compound  case  method  remark  result
diamond-cubic Ge  In_i migration, +1 charge state  r2SCAN  -  barrier to long-range migration in three dimensions 1.23 eV
garnet Y3Al5O12  vacancy-assisted diffusion of substitutional N on O sites, -1 charge state  HSE06  At the highest saddle the closed shell isn't the lowest electronic state; this method missed its lab check  E_m along [1 -1 -1] 3.50 eV
α-quartz GeO2  S_i migration, neutral  r2SCAN  -  E_m along [0 0 1] 1.01 eV; upper-bound migration barrier for 3D percolation 1.23 eV
bulk 2H-MoS2  Cl_i migration, -1 charge state  r2SCAN  r2SCAN's barrier changed by -0.26 eV from the smaller supercell to the larger, so it may not be converged in the cell's size; this method missed its lab check  migration barrier in the (0 0 1) plane 1.15 eV
3C-SiC  vacancy-assisted diffusion of substitutional B on Si sites, neutral, unpaired electrons: 1  r2SCAN  this method missed its lab check  E_mig for diffusion in three dimensions 6.92 eV
β-Ga2O3  vacancy-assisted diffusion of substitutional Zn on Ga sites, -4 charge state  r2SCAN  The guest and the vacancy have formal charges of one sign, so they may repel, and be kept together only by the definition; this method missed its lab check  E_m along [0 0 1] 2.06 eV
ZrSiO4  F migration by the interstitial mechanism, zircon-type, charge +1  RPA+ on HSE06's orbitals  At the highest saddle the closed shell isn't the lowest electronic state; this method missed its lab check  E_m along [0 1 0] 1.93 eV
monoclinic ZrO2  Na_i migration, +1 charge state  r2SCAN  -  migration barrier in the (-1 0 2) plane 2.46 eV; upper-bound migration barrier for 3D percolation 2.59 eV